Within r2SCAN, HfSe (space group P-6m2) is found to have a ρ of 11.06 g/cm³, an E<sub>hull</sub> (compound itself excluded from the hull) of -61 meV atom⁻¹, a cohesive energy (E<sub>coh</sub>) of 5.78 eV/atom and an electronic DOS g(E<sub>F</sub>) of 0.06 per eV per atom.